Calculated properties

PdSi2 (space group I4/mcm) by SevenNet-0 (machine-learned potential) → elastic stiffness constant C11 178.0 GPa, elastic stiffness constant C12 173.0 GPa, elastic stiffness constant C13 67.44 GPa, elastic stiffness constant C33 141.6 GPa, elastic stiffness constant C44 -2.83 GPa